Simulation summary

| Compound | System | Functional | Remark | Ga 1s binding energy shift in the initial-state approximation, relative to the Ga mean in the pristine film [eV] | Defect-induced initial-state shift in the Ga 1s binding energy of the same atom [eV] |
|---|---|---|---|---|---|
| amorphous In-Ga-Zn-O (In:Ga:Zn = 2:1:3) | Ga atom (bonded to 5 O; 3.79 Å from the defect) at an O vacancy holding two H (charge 0; as two H on metals; the missing O was bonded to 1 In, 1 Ga and 2 Zn; nearest metals Ga at 1.9 Å, Zn at 2.1 Å, Zn at 2.1 Å, In at 2.4 Å and Zn at 3.3 Å) | DFT-r2SCAN | not checked against measurements; a learned potential made the glass; with the core hole its sign may differ | -0.15 | 0.09 |
| amorphous InGaZnO<sub>4</sub> quenched at 3 K/ps | Ga atom (bonded to 4 O; 2.94 Å from the defect) at an O vacancy holding one H (charge +1; as H on metal; the missing O was bonded to 1 Ga and 2 Zn; nearest metals Ga at 1.5 Å, Zn at 2.0 Å, Zn at 2.6 Å, Ga at 2.9 Å and Ga at 2.9 Å) | DFT-r2SCAN | not checked against measurements; a learned potential made the glass; includes a lasting rearrangement of the glass; without the cell's charged background, about 0.2 eV higher per unit of positive charge; with the core hole its sign may differ | 0.16 | -0.03 |
| Ga<sub>2</sub>O<sub>3</sub> with an amorphous structure | Ga atom (bonded to 5 O; to 6 O without the defect; 2.24 Å from the defect) at an O vacancy holding two H (charge 0; as two H on metals; the missing O was bonded to 4 Ga; nearest metals Ga at 1.8 Å, Ga at 2.1 Å, Ga at 2.2 Å, Ga at 2.3 Å and Ga at 3.2 Å) | DFT-r2SCAN | not checked against measurements; a learned potential made the glass; with the core hole its sign may differ | -0.09 | 0.42 |
| amorphous In-Ga-Zn-O (In:Ga:Zn = 2:1:1) | Ga atom (bonded to 4 O; to 5 O without the defect; 3.24 Å from the defect) at interstitial H (charge -1; as H on metal; nearest metals In at 1.8 Å, Zn at 1.9 Å, Zn at 1.9 Å, Zn at 2.3 Å and Ga at 3.2 Å) | DFT-r2SCAN | not checked against measurements; a learned potential made the glass; usually not the lowest form at this charge; without the cell's charged background, about 0.2 eV higher per unit of positive charge; with the core hole its sign may differ | -0.22 | 0.17 |